Cu4Lu4O9 (#11)
functional: r2SCAN+U
largest local moment: 0.62 μ_B
magnetization: 0.00 T
ferromagnetic stabilization energy relative to the lowest competing magnetic order: -35 meV per magnetic atom

P4Pt3 (#14)
functional: r2SCAN+rVV10
net magnetic moment μ: 0.00 μB per atom